r2SCAN gives C₂₂H₂₆O₄ (P1̄, no. 2) an electronic band gap at the r2SCAN level without SOC of 2.84 eV. r2SCAN gives Nb₂SnC MAX phase (P6₃/mmc, no. 194) an interband ε2 at 0.5 eV of 36, an interband ε2 at 0.75 eV of 49, an interband ε2 at 1 eV of 38, an interband ε2 at 1.25 eV of 30, an interband ε2 at 1.5 eV of 23 and an interband ε2 at 2 eV of 15. r2SCAN predicts that Y3Rh2AgIn3 (P-62m) has a mean atomic volume of 21.7 Å3/atom. r2SCAN gives SrPt(SO4)2 (C2/m) a principal EFG component Vzz at the Sr site of -6.44 ×10²¹ V/m², an asymmetry parameter of the electric field gradient at Sr of 0.19, a modulus of the strontium nuclear quadrupole coupling e²Qq/h of 47.5 MHz, a position of the highest-frequency peak in the strontium NQR spectrum of 7.89 MHz, a principal EFG component Vzz at the S site of -3.13 ×10²¹ V/m² and an asymmetry parameter of the electric field gradient at S of 0.53. r2SCAN gives Th₂In (I4/mcm, no. 140) an energy width ΔE of the hyperbolic window of 0.00 eV and an average imaginary part of the interband relative permittivity (800–2500 nm) of 61. r2SCAN gives CuAg₄Au₄ (I4/mmm, no. 139) a N(EF) with SOC of 0.25 per eV per atom. r2SCAN+rVV10 shifted to the HSE06 gap gives LuInI6 (C2) a computed absorption onset relative to the band gap of 0.20 eV, a photon energy at which the direct absorption coefficient reaches 10 μm⁻¹ of 2.75 eV, an α_dir(589 nm) of 0.00 per μm and an ideal solar conversion efficiency of a 0.5 micron thick PV cell without phonon-assisted absorption of 9.9 %. r2SCAN gives Ba₂CaPd (Pnna, no. 52) a principal EFG component Vzz at the Ba site of 4.36 ×10²¹ V/m², an asymmetry parameter of the electric field gradient at Ba of 0.24, a modulus of the barium nuclear quadrupole coupling e²Qq/h of 24.9 MHz, a position of the highest-frequency peak in the barium NQR spectrum of 12.6 MHz, a principal EFG component Vzz at the Ca site of -3.12 ×10²¹ V/m² and an asymmetry parameter of the electric field gradient at Ca of 0.14. r2SCAN predicts that PdInGa₅ (P4/mmm, no. 123) has a plasma frequency of 8.15 eV, a vF,rms of 10.9 ×10⁵ m/s, a ρ0 × λ of 8.52 ×10⁻¹⁶ Ω m², a smallest principal plasma frequency of 7.58 eV, a maximum plasma energy ħω_p of 8.42 eV and a ρλ product along the best axis of 8.07 ×10⁻¹⁶ Ω m². r2SCAN predicts that La₂BC₂ (C2/m, no. 12) has a reflectance trough wavelength of 560 nm and a R_min at the reflectivity dip of 21 %. r2SCAN+rVV10 predicts that δ-Cd(IO₃)₂ has an electron effective mass along b of 1.1 m₀, an electron effective mass along c of 1.2 m₀ and a me*[100] of 5.5 m₀. r2SCAN+U gives TlMnF₄ (C2/c, no. 15) a number of electrons in occupied 2p states per F atom of 5.6 and an occupied F 2p band centre relative to the VBM of -3.73 eV. r2SCAN+U predicts that MgCrSF5 (P1) has a stiffness matrix element C44 of 7.3 GPa, a stiffness matrix element C55 of 9.3 GPa, a stiffness matrix element C66 of 5.6 GPa, a stiffness matrix element C14 of 1.2 GPa, a stiffness matrix element C15 of -6.4 GPa and a stiffness matrix element C16 of -0.3 GPa. r2SCAN predicts that LaMgAg2Al2 (P-3m1) has a number of electrons in occupied 3p states per Al atom of 2.7 and an occupied Al 3p band center relative to the Fermi level of -2.20 eV. r2SCAN gives Sc₅ZrIn₄ (P4/mmm, no. 123) a plasma frequency of 3.02 eV, a vF,rms of 3.52 ×10⁵ m/s, a ρ0 × λ of 22.0 ×10⁻¹⁶ Ω m², a smallest principal plasma frequency of 1.55 eV, a maximum plasma energy ħω_p of 3.53 eV and a ρλ product along the best axis of 16.6 ×10⁻¹⁶ Ω m². r2SCAN+rVV10 predicts that Hg₂TcO₂F₄ (C2/m, no. 12) has a formation energy relative to the convex hull of 66 meV/atom, an energy of cohesion of 3.55 eV per atom, a density ρ of 7.47 g/cm^3 and an E_form (SOC) of -1.608 eV per atom. r2SCAN predicts that Pd₉Si₂Sb (P4/mmm, no. 123) has a computed energy band gap of 0.00 eV. r2SCAN gives ScFeCo2Sb2 (Pmn21) a computed band gap in the presence of spin-orbit coupling of 0.00 eV. r2SCAN gives LiPoO2Br (P21/m) a CBM effective mass of 1.10 m₀. r2SCAN predicts that Cu2CdSiSe4 (Pmn21) has a CBM effective mass of 0.13 m₀. r2SCAN gives La₄PdAu₃ (Pmm2, no. 25) an interband ε2 at 0.5 eV of 63, an interband ε2 at 0.75 eV of 41, an interband ε2 at 1 eV of 29, an interband ε2 at 1.25 eV of 24, an interband ε2 at 1.5 eV of 19 and an interband ε2 at 2 eV of 11. r2SCAN+rVV10 gives Ti2IrS6 (C2/m) an average imaginary part of the interband relative permittivity (800–2500 nm) of 12. r2SCAN+rVV10 gives Au₂Sb₃ (R3̄m, no. 166) a stiffness matrix element C11 of 115 GPa, a stiffness matrix element C12 of 54.1 GPa, a stiffness matrix element C13 of 61.9 GPa, a stiffness matrix element C33 of 98.0 GPa, a stiffness matrix element C44 of 41.8 GPa and a stiffness matrix element C14 of 24.4 GPa. r2SCAN predicts that Ba3In3Ga (C2/m) has a mean atomic volume of 36.4 Å3/atom. r2SCAN predicts that CuAuZn₄ (C2/m, no. 12) has a L* value of 90, a CIE 1976 a* coordinate of 0.00, a b* (CIELAB color) of 4 and a metric chroma C*ab of 4. r2SCAN predicts that CrB-type ZrAl has an average atomic basin volume of zirconium from Bader analysis of 17.9 Å3 and an average atomic basin volume of aluminum from Bader analysis of 21.4 Å3. r2SCAN gives Ta₆NbMo (Cmmm, no. 65) a mean atomic volume of 17.7 Å3/atom. r2SCAN+U shifted to the HSE06 gap predicts that Cs₂CeFe₂O₆ (R3̄m, no. 166) has a computed absorption onset relative to the band gap of 0.08 eV, a photon energy at which the direct absorption coefficient reaches 10 μm⁻¹ of 3.48 eV, an α_dir(589 nm) of 0.00 per μm and an ideal solar conversion efficiency of a 0.5 micron thick PV cell without phonon-assisted absorption of 6.9 %. r2SCAN predicts that Hf₂V₂O₈(SO₄) (Cc, no. 9) has an E(VB) − E(VB−1) of 0.04 eV. r2SCAN+U+rVV10 gives Cs3Mo2I9 (P63/mmc) a number of electrons in occupied 5p states per Cs atom of 6.0, an occupied Cs 5p band centre relative to the VBM of -7.51 eV, a number of electrons in occupied 4d states per Mo atom of 4.8, an occupied Mo 4d band centre relative to the VBM of -2.70 eV, a number of electrons in occupied 5p states per I atom of 5.4 and an occupied I 5p band centre relative to the VBM of -1.59 eV. r2SCAN+rVV10 predicts that NpI2Br2 (P2/m) has a magnitude of the Np spin magnetic moment with spin-orbit coupling of 2.97 μ_B. r2SCAN predicts that La₅ON₄ (Immm, no. 71) has a plasma frequency of 3.35 eV, a vF,rms of 6.71 ×10⁵ m/s, a ρ0 × λ of 30.0 ×10⁻¹⁶ Ω m², a smallest principal plasma frequency of 2.92 eV, a maximum plasma energy ħω_p of 3.60 eV and a ρλ product along the best axis of 25.5 ×10⁻¹⁶ Ω m².